Simulation summary

Formula & Case & Theory & Remark & Result \\
\hline
amorphous In-Zn-O with In:Zn = 1:5 & Zn atom (bonded to 4 O; 2.98 Å from the defect) at an O vacancy with one H 3.5 Å away (charge -1; as H on metal; the missing O was bonded to 1 In and 3 Zn; the metals nearest to the vacant site are In at 1.6 Å, Zn at 1.9 Å, Zn at 2.6 Å, Zn at 2.6 Å and Zn at 3.0 Å) & r2SCAN & not checked against measurements; a learned potential made the glass; metals trap two of the electrons, and in HSE06 such forms are almost never as stable as charge +1; includes a lasting rearrangement of the glass; without the cell's charged background, about 0.2 eV higher per unit of positive charge; with the core hole its sign may differ & Zn 1s BE shift (initial state only) vs. mean Zn BE of the defect-free film 0.47 eV; initial-state Zn 1s core-level shift (CLS) from the same atom's binding energy in the pristine structure 0.08 eV \\
amorphous In-Ga-Zn oxide (In:Ga:Zn = 2:3:1) & Zn atom (neighbours O at 2.02, 2.06, 2.08 and 2.18 Å; H at 1.69 Å; nearest metal In at 3.21 Å; 1.69 Å from the defect) at an O vacancy holding one H (charge -1; as H on metal; the missing O was bonded to 1 In, 1 Ga and 1 Zn; nearest metals In at 1.8 Å, Zn at 2.1 Å, Ga at 2.3 Å, In at 3.2 Å and In at 3.3 Å) & r2SCAN & not checked against measurements; a learned potential made the glass; it may ionize in a larger cell; metals trap two of the electrons, and in HSE06 such forms are almost never as stable as charge +1; includes a lasting rearrangement of the glass; without the cell's charged background, about 0.2 eV higher per unit of positive charge; with the core hole its sign may differ & Zn 1s BE shift (initial state only) vs. mean Zn BE of the defect-free film -0.14 eV; initial-state Zn 1s core-level shift (CLS) from the same atom's binding energy in the pristine structure 0.04 eV \\
amorphous In-Zn-O with In:Zn = 1:3 & Zn atom (with a share of the trapped electrons; neighbours O at 1.98, 1.98 and 2.00 Å; nearest metal In at 2.82 Å; 3.89 Å from the defect) at interstitial H (charge -1; as a hydroxyl; nearest metals Zn at 2.4 Å, Zn at 2.7 Å, Zn at 2.7 Å, In at 2.8 Å and In at 2.9 Å) & r2SCAN & not checked against measurements; a learned potential made the glass; it may ionize in a larger cell; metals trap two of the electrons, and in HSE06 such forms are almost never as stable as charge +1; includes a lasting rearrangement of the glass; without the cell's charged background, about 0.2 eV higher per unit of positive charge; with the core hole its sign may differ & Zn 1s BE shift (initial state only) vs. mean Zn BE of the defect-free film 0.55 eV; initial-state Zn 1s core-level shift (CLS) from the same atom's binding energy in the pristine structure 0.83 eV \\
amorphous Ga-Zn oxide (Ga:Zn = 1:2) & Zn atom (bonded to 4 O; 3.62 Å from the defect) at interstitial H (charge -1; as H on metal; nearest metals Zn at 1.6 Å, Ga at 2.9 Å, Zn at 3.0 Å, Zn at 3.2 Å and Ga at 3.4 Å) & r2SCAN & not checked against measurements; a learned potential made the glass; usually not the lowest form at this charge; without the cell's charged background, about 0.2 eV higher per unit of positive charge; with the core hole its sign may differ & Zn 1s BE shift (initial state only) vs. mean Zn BE of the defect-free film -0.06 eV; initial-state Zn 1s core-level shift (CLS) from the same atom's binding energy in the pristine structure -0.04 eV \\
non-crystalline In–Ga–Zn oxide with [In]:[Ga]:[Zn] = 3:1:1 & Zn atom (with a share of the trapped electrons; neighbours O at 1.96, 1.97 and 2.18 Å; nearest metal Zn at 2.51 Å; 1.55 Å from the defect) at an O vacancy with one H 2.1 Å away (charge -1; as H on metal; the missing O was bonded to 1 In and 3 Zn; the metals nearest to the vacant site are Zn at 1.6 Å, Zn at 1.9 Å, In at 2.0 Å, Zn at 2.7 Å and Zn at 3.3 Å) & r2SCAN & not checked against measurements; a learned potential made the glass; it may ionize in a larger cell; metals trap two of the electrons, and in HSE06 such forms are almost never as stable as charge +1; without the cell's charged background, about 0.2 eV higher per unit of positive charge; with the core hole its sign may differ & Zn 1s BE shift (initial state only) vs. mean Zn BE of the defect-free film 0.87 eV; initial-state Zn 1s core-level shift (CLS) from the same atom's binding energy in the pristine structure 0.83 eV \\
amorphous Ga-Zn-O with Ga:Zn = 1:1 & Zn atom (bonded to 4 O; 3.89 Å from the defect) at an O vacancy holding one H (charge -1; as H on metal; the missing O was bonded to 2 Ga and 1 Zn; nearest metals Ga at 1.2 Å, Ga at 1.8 Å, Zn at 2.1 Å, Ga at 3.4 Å and Ga at 3.7 Å) & r2SCAN & not checked against measurements; a learned potential made the glass; metals trap two of the electrons; without the cell's charged background, about 0.2 eV higher per unit of positive charge; with the core hole its sign may differ & Zn 1s BE shift (initial state only) vs. mean Zn BE of the defect-free film 0.40 eV; initial-state Zn 1s core-level shift (CLS) from the same atom's binding energy in the pristine structure -0.09 eV \\
non-crystalline In–Ga–Zn oxide with [In]:[Ga]:[Zn] = 2:1:3 & Zn atom (with a share of the trapped electrons; neighbours O at 1.91, 2.01 and 2.07 Å; nearest metal In at 2.54 Å; 3.07 Å from the defect) at interstitial H (charge -1; as a hydroxyl; nearest metals Zn at 2.3 Å, Zn at 2.4 Å, Zn at 2.5 Å, Zn at 2.6 Å and In at 2.8 Å) & r2SCAN & not checked against measurements; a learned potential made the glass; metals trap two of the electrons, and in HSE06 such forms are almost never as stable as charge +1; includes a lasting rearrangement of the glass; without the cell's charged background, about 0.2 eV higher per unit of positive charge; with the core hole its sign may differ & Zn 1s BE shift (initial state only) vs. mean Zn BE of the defect-free film 0.74 eV; initial-state Zn 1s core-level shift (CLS) from the same atom's binding energy in the pristine structure 0.57 eV \\
amorphous Ga-Zn-O with Ga:Zn = 2:1 & Zn atom (bonded to 4 O; 3.22 Å from the defect) at interstitial H (charge -1; as a hydroxyl; nearest metals Ga at 2.5 Å, Ga at 2.5 Å, Ga at 2.6 Å, Ga at 3.0 Å and Ga at 3.1 Å) & r2SCAN & not checked against measurements; a learned potential made the glass; metals trap two of the electrons; includes a lasting rearrangement of the glass; without the cell's charged background, about 0.2 eV higher per unit of positive charge; with the core hole its sign may differ & Zn 1s BE shift (initial state only) vs. mean Zn BE of the defect-free film 0.71 eV; initial-state Zn 1s core-level shift (CLS) from the same atom's binding energy in the pristine structure 0.77 eV \\
amorphous In-Ga-Zn oxide (In:Ga:Zn = 4:2:3) & Zn atom (bonded to 4 O; 3.86 Å from the defect) at interstitial H (charge +1; as a hydroxyl; nearest metals In at 2.6 Å, In at 2.7 Å, In at 2.8 Å, In at 2.9 Å and Ga at 3.1 Å) & r2SCAN & not checked against measurements; a learned potential made the glass; without the cell's charged background, about 0.2 eV higher per unit of positive charge; with the core hole its sign may differ & Zn 1s BE shift (initial state only) vs. mean Zn BE of the defect-free film -0.17 eV; initial-state Zn 1s core-level shift (CLS) from the same atom's binding energy in the pristine structure 0.07 eV \\
amorphous In-Zn-O with In:Zn = 1:2 & Zn atom (bonded to 4 O; 2.83 Å from the defect) at interstitial H (charge -1; as a hydroxyl; nearest metals Zn at 2.5 Å, Zn at 2.7 Å, In at 2.8 Å, Zn at 2.8 Å and In at 3.1 Å) & r2SCAN & not checked against measurements; a learned potential made the glass; it may ionize in a larger cell; metals trap two of the electrons, and in HSE06 such forms are almost never as stable as charge +1; includes a lasting rearrangement of the glass; without the cell's charged background, about 0.2 eV higher per unit of positive charge; with the core hole its sign may differ & Zn 1s BE shift (initial state only) vs. mean Zn BE of the defect-free film 0.26 eV; initial-state Zn 1s core-level shift (CLS) from the same atom's binding energy in the pristine structure -0.01 eV \\
amorphous In-Zn-O with In:Zn = 5:1 & Zn atom (neighbours O at 1.91, 1.93, 1.96 and 2.15 Å; nearest metal Zn at 3.05 Å), quenched structure 6, no defects & r2SCAN & not checked against measurements; a learned potential made the glass & Zn 1s BE shift (initial state only) vs. mean Zn BE of the defect-free film -0.20 eV \\
non-crystalline In–Ga–Zn oxide with [In]:[Ga]:[Zn] = 5:1:6 & Zn atom (bonded to 3 O; to 4 O without the defect; 3.12 Å from the defect) at interstitial H (charge -1; as a hydroxyl; nearest metals Zn at 2.5 Å, Zn at 2.6 Å, Ga at 2.7 Å, In at 2.7 Å and In at 2.8 Å) & r2SCAN & not checked against measurements; a learned potential made the glass; it may ionize in a larger cell; metals trap two of the electrons, and in HSE06 such forms are almost never as stable as charge +1; includes a lasting rearrangement of the glass; without the cell's charged background, about 0.2 eV higher per unit of positive charge; with the core hole its sign may differ & Zn 1s BE shift (initial state only) vs. mean Zn BE of the defect-free film 0.91 eV; initial-state Zn 1s core-level shift (CLS) from the same atom's binding energy in the pristine structure 0.70 eV \\
amorphous Ga-Zn-O with Ga:Zn = 5:1 & Zn atom (neighbours O at 1.99, 1.99, 2.01 and 2.48 Å; H at 1.71 Å; nearest metal Ga at 2.82 Å; 1.71 Å from the defect) at interstitial H (charge -1; as H on metal; nearest metals Zn at 1.7 Å, Ga at 1.7 Å, Zn at 2.5 Å, Ga at 2.9 Å and Ga at 3.1 Å) & r2SCAN & not checked against measurements; a learned potential made the glass; usually not the lowest form at this charge; without the cell's charged background, about 0.2 eV higher per unit of positive charge; with the core hole its sign may differ & Zn 1s BE shift (initial state only) vs. mean Zn BE of the defect-free film 0.06 eV; initial-state Zn 1s core-level shift (CLS) from the same atom's binding energy in the pristine structure 0.05 eV \\
non-crystalline In–Ga–Zn oxide with [In]:[Ga]:[Zn] = 5:1:3 & Zn atom (bonded to 4 O; 3.04 Å from the defect) at interstitial H (charge +1; as a hydroxyl; nearest metals Zn at 2.3 Å, Zn at 2.4 Å, Zn at 2.6 Å, In at 2.8 Å and Zn at 3.0 Å) & r2SCAN & not checked against measurements; a learned potential made the glass; without the cell's charged background, about 0.2 eV higher per unit of positive charge; with the core hole its sign may differ & Zn 1s BE shift (initial state only) vs. mean Zn BE of the defect-free film -0.07 eV; initial-state Zn 1s core-level shift (CLS) from the same atom's binding energy in the pristine structure 0.05 eV \\
amorphous In-Ga-Zn oxide (In:Ga:Zn = 1:3:6) & Zn atom (bonded to 4 O; 3.59 Å from the defect) at interstitial H (charge -1; as a hydroxyl; nearest metals Zn at 2.4 Å, Ga at 2.4 Å, Ga at 2.6 Å, Ga at 2.8 Å and Zn at 3.1 Å) & r2SCAN & not checked against measurements; a learned potential made the glass; metals trap two of the electrons, and in HSE06 such forms are almost never as stable as charge +1; without the cell's charged background, about 0.2 eV higher per unit of positive charge; with the core hole its sign may differ & Zn 1s BE shift (initial state only) vs. mean Zn BE of the defect-free film -0.13 eV; initial-state Zn 1s core-level shift (CLS) from the same atom's binding energy in the pristine structure -0.11 eV \\
non-crystalline In–Ga–Zn oxide with [In]:[Ga]:[Zn] = 1:1:4 & Zn atom (bonded to 4 O; 3.13 Å from the defect) at an O vacancy holding one H (charge -1; as H on metal; the missing O was bonded to 1 Ga and 2 Zn; nearest metals Ga at 1.6 Å, Zn at 1.7 Å, Zn at 2.3 Å, Zn at 3.1 Å and Zn at 3.2 Å) & r2SCAN & not checked against measurements; a learned potential made the glass; metals trap two of the electrons, and in HSE06 such forms are almost never as stable as charge +1; without the cell's charged background, about 0.2 eV higher per unit of positive charge; with the core hole its sign may differ & Zn 1s BE shift (initial state only) vs. mean Zn BE of the defect-free film 0.20 eV; initial-state Zn 1s core-level shift (CLS) from the same atom's binding energy in the pristine structure 0.01 eV \\
a-InGaZnO4 obtained at a quenching rate of 3 K ps⁻¹ & Zn atom (bonded to 4 O; 3.70 Å from the defect) at an O vacancy (charge +2; the missing O was bonded to 2 In, 1 Ga and 1 Zn; nearest metals Zn at 2.3 Å, Ga at 2.3 Å, In at 2.4 Å, In at 2.4 Å and Zn at 3.7 Å) & r2SCAN & not checked against measurements; a learned potential made the glass; without the cell's charged background, about 0.2 eV higher per unit of positive charge; with the core hole its sign may differ & Zn 1s BE shift (initial state only) vs. mean Zn BE of the defect-free film 0.12 eV; initial-state Zn 1s core-level shift (CLS) from the same atom's binding energy in the pristine structure 0.04 eV \\
amorphous In-Ga-Zn oxide (In:Ga:Zn = 1:4:1) & Zn atom (bonded to 4 O; 2.73 Å from the defect) at interstitial H (charge -1; as a hydroxyl; nearest metals Ga at 2.4 Å, Ga at 2.6 Å, Zn at 2.7 Å, Ga at 2.8 Å and In at 3.0 Å) & r2SCAN & not checked against measurements; a learned potential made the glass; it may ionize in a larger cell; metals trap two of the electrons, and in HSE06 such forms are almost never as stable as charge +1; without the cell's charged background, about 0.2 eV higher per unit of positive charge; with the core hole its sign may differ & Zn 1s BE shift (initial state only) vs. mean Zn BE of the defect-free film -0.14 eV; initial-state Zn 1s core-level shift (CLS) from the same atom's binding energy in the pristine structure -0.13 eV \\
amorphous Ga-Zn-O with Ga:Zn = 1:5 & Zn atom (bonded to 4 O; 3.53 Å from the defect) at an O vacancy holding two H (charge +2; as one H on metal and a hydroxyl; the missing O was bonded to 1 Ga and 3 Zn; nearest metals Ga at 1.7 Å, Zn at 2.1 Å, Zn at 2.1 Å, Zn at 2.3 Å and Zn at 3.4 Å) & r2SCAN & not checked against measurements; a learned potential made the glass; without the cell's charged background, about 0.2 eV higher per unit of positive charge; with the core hole its sign may differ & Zn 1s BE shift (initial state only) vs. mean Zn BE of the defect-free film 0.21 eV; initial-state Zn 1s core-level shift (CLS) from the same atom's binding energy in the pristine structure 0.04 eV \\
non-crystalline In–Ga–Zn oxide with [In]:[Ga]:[Zn] = 1:1:2 & Zn atom (bonded to 4 O; 2.96 Å from the defect) at an O vacancy with one H 4.3 Å away (charge -1; as H on metal; the missing O was bonded to 2 In and 2 Zn; the metals nearest to the vacant site are In at 1.7 Å, Zn at 1.9 Å, Zn at 2.0 Å, Zn at 2.6 Å and Zn at 3.3 Å) & r2SCAN & not checked against measurements; a learned potential made the glass; it may ionize in a larger cell; metals trap two of the electrons, and in HSE06 such forms are almost never as stable as charge +1; includes a lasting rearrangement of the glass; without the cell's charged background, about 0.2 eV higher per unit of positive charge; with the core hole its sign may differ & Zn 1s BE shift (initial state only) vs. mean Zn BE of the defect-free film -0.20 eV; initial-state Zn 1s core-level shift (CLS) from the same atom's binding energy in the pristine structure 0.40 eV \\